Task: estimate the DFT (PBEsol) result for the 16-formula-unit anatase TiO2 cell containing 1 Be_Ti and 1 oxygen vacancy (V_O) (most stable of the configurations tested, unstressed P1 structure, axes as in ideal anatase with a ≤ b, single-domain constant-strain values at 0 K) (remark: the same calculation in r2SCAN+rVV10 missed its lab check; the cell is polar, so this may be a frozen ferroelectric's response).
Answer: relative permittivity εr in the b direction from the D–E chord between ±1 MV/cm 51.9, induced polarization along b at 1 MV/cm (stiffer sense) 4.41 μC/cm², stored energy density at 1 MV/cm along the b axis for the stiffer field polarity 2.17 J/cm³, P_ind along b at 1 MV/cm (softer field polarity) 4.61 μC/cm² and stored energy density ∫E dP from 0 to 1 MV/cm along b, on the softer side of the P–E curve 2.30 J/cm³